First-principles data

crystal	theory	remark	Schottky barrier height for electrons [eV]	Schottky barrier height for holes [eV]
Fd-3m LuRh$_2$(100)/Ibam Ba$_2$ZnBi$_2$(010) contact	r2SCAN+rVV10 with HSE06 band edges	this method failed a lab check: a barrier's change between two metals on one substrate	0.185	-0.153